tellurantimony (Sb2Te3), substitutional Mg impurity at the Sb site (MgSb), 12.5% Mg-doped by r2SCAN+D3(BJ) => calculated widest gap near the Fermi level 0.623 eV, calculated gap between filled and empty levels 0.000 eV; vs lab value: undoped Sb2Te3 (R-3m): band gap = 0.3 eV (300 K)
Ga6SeS5, substitutional Cd impurity at the Ga site (CdGa) (site 3 of 6) in a sheet, site fraction 1/18 by LDA => calculated widest gap near the Fermi level 1.771 eV, calculated gap between filled and empty levels 0.000 eV
Al3As2Sb (Cm), neutral Sb-on-Al antisite (next to 3 As and 1 Sb), 30-atom cell by BLYP (remark: doubtful) => calculated widest gap near the Fermi level 0.580 eV
MgZnO2 (R-3m), neutral Mg vacancy, under -1.6% of biaxial strain in the (0001) plane ({111} on the underlying cubic axes), 28-atom cell by HSEsol => calculated widest gap near the Fermi level 3.755 eV, calculated gap between filled and empty levels 0.000 eV, net spin moment of the cell 1.996 μB, largest spin moment on one atom 0.197 μB; vs lab value: Mg0.5Zn0.5O (alloy): band gap = 4.5 eV (film)
MoWSSe3 (Cm, No. 8) by PBE0@PBE => calculated widest gap near the Fermi level 1.946 eV, calculated gap between filled and empty levels 1.946 eV
Mg2HgZn2Te5 (Cm), neutral Mg interstitial, 30-atom cell by HSE06@PBE => calculated widest gap near the Fermi level 0.879 eV, calculated gap between filled and empty levels 0.879 eV
Mg2ZnO3 (P2/m), Al substituting for Zn, 1 in 8 by r2SCAN => calculated widest gap near the Fermi level 3.326 eV, calculated gap between filled and empty levels 0.000 eV
Sn3SiS8, neutral Si-on-Sn antisite (SiSn) (site 1 of 2) in a sheet, 24-site supercell by LDA => calculated widest gap near the Fermi level 1.072 eV, calculated gap between filled and empty levels 1.072 eV